Q: What does optB88-vdW give for Ga2In2SSe3 [P3m1, trigonal]?
A: The calculated smallest direct gap is 0.351 eV.

Task: estimate the GLLB-SC result for HfGeSi2O8 [Pmmm] (+2.4% uniaxial strain along [100]).
Answer: calculated smallest direct gap 3.866 eV

Task: estimate the HSE06 hybrid DFT result for VTaO5 [P2_1/m, monoclinic] (constrained to the TaNbO5 lattice).
Answer: calculated smallest direct gap 2.241 eV

Task: estimate the DFT (PBEsol) result for Al2ScYN4 [R-3m, rhombohedral].
Answer: calculated smallest direct gap 1.156 eV

Q: What does HSE06 hybrid DFT give for PZT 50/50 [P4/mmm, tetragonal] (under an applied pressure of 5 GPa)?
A: The calculated smallest direct gap is 3.324 eV.

Task: estimate the HSE06@PBE result for InGaO3 [R32] (+1% biaxial strain in the (0001) plane).
Answer: calculated smallest direct gap 3.289 eV
When unstrained InGaO3 (β-Ga2O3 type, C2/m) is measured, the band gap is 3.3 eV (approximate).

Q: What does HSE06@PBE give for ZrSiC2 [P3m1, trigonal] (biaxial ε∥ = -0.8%, (0001) plane)?
A: The calculated smallest direct gap is 1.657 eV.

Q: What does PBE0@PBE give for As3N5 [Imm2, orthorhombic] (biaxial ε∥ = -1.2%, (100) plane)?
A: The calculated smallest direct gap is 3.553 eV.